First-principles data

compound; symmetry; system; method; remark; result
cubic BHfRh3; Pm-3m; substitutional Zr impurity at the Hf site (Zr_Hf), 1 out of 7; HSE06; -; substitutional energy 0.1 eV
rhombohedral InN7Sc5Y; R3m; -; r2SCAN; -; "a 3.246 Å; unit-cell parameter c 55.27 Å"
K3RbAl4As4O2; P1; -; HSE06; -; mean interatomic distance between potassium and its 12 nearest neighbouring atoms 3.452 Å
orthorhombic B2MoV; Pmc2_1; -; RPA@r2SCAN; -; formation energy from the elements -0.7 eV/atom
monoclinic AuCoHf2(010) surface; P2_1/m; 8.3 Å thin film; HISS; -; calculated band-gap energy 0.0 eV
hexagonal Au2Sn3(0001) surface; P6_3/mmc; 6.6 Å thin film; PBEsol; -; surface energy 0.6 J/m2
tetragonal Hf2InRh2(100) surface; P4/mbm; 11.3 Å thin film; HSEsol; doubtful: it includes the strain energy of another functional's geometry; surface energy 2.0 J/m2
Ni3In2Se2; R-3m; Te substituting for Se, 1 in 8; SG4; -; density of states within about 0.4 eV of the Fermi energy 0.500 states/eV per atom